First-principles data

NiAg3In2 (space group P2/m, No. 10) was studied in SOGGA11, where its average volume per atom equals 18.9 Å^3/atom.